When LiPSr (#194) is calculated with PBEsol (remark: without LO-TO splitting), the highest optical phonon frequency at Γ is 418 cm⁻¹.
When MgCd2Te3 (I-4m2) is calculated with PBEsol, the theoretical minimum direct band gap is 1.155 eV.